First-principles data

When the (010) surface of YRh2Bi2 (Pmmn) (4.7 Å film) is calculated with PBEsol (remark: doubtful), the density of states within about 0.2 eV of the Fermi energy is 0.626 states/eV per atom.
When the (010) surface of Y5HfP6 (C2/m) (17.6 Å film) is calculated with PBEsol, the density of states within about 0.2 eV of the Fermi energy is 0.192 states/eV per atom.
When Nb2Pd (I4/mcm) is calculated with LDA, the density of states within about 0.2 eV of the Fermi energy is 1.139 states/eV per atom.
We ran HSE06 on a (110) film of Co2Pt (about 7 Å thick ({100} on the underlying cubic axes)) (remark: doubtful: the cells may be in different spin or electronic states, so their differences needn't come from the stated change) and found that its density of states within about 0.2 eV of the Fermi energy is 0.271 states/eV per atom, its spin polarization near the Fermi level is -26.53 % and its highest spin moment of any atom is 2.298 μB.
We ran LDA on the (010) surface of PtAuAg2 (C2/m) (7.1 Å film) (remark: doubtful) and found that its density of states within about 0.2 eV of the Fermi energy is 0.360 states/eV per atom.
We ran r2SCAN+SOC on Ba2PtSi (Amm2) and found that its density of states within about 0.2 eV of the Fermi energy is 0.489 states/eV per atom.
We ran PBEsol on a (111)-oriented surface of AuCu3-type YbTl3 (thickness t = 5.4 Å) (remark: doubtful: two programs disagree under PBEsol) and found that its density of states within about 0.2 eV of the Fermi energy is 0.498 states/eV per atom.
When a (101)-oriented surface of La2Y4Sn3O2 (No. 139) (thickness t = 4.6 Å) is calculated with HISS, the density of states within about 0.2 eV of the Fermi energy is 0.724 states/eV per atom.